Task: estimate the RPBE result for tellurium diffusion in bulk face-centered cubic silver (remark: the same calculation in r2SCAN missed its lab check).
Answer: energy of the substitutional Te above the most stable state of Te there 0.00 eV and energy of the pair of substitutional Te and a vacancy on Ag sites above the most stable state of Te there 0.41 eV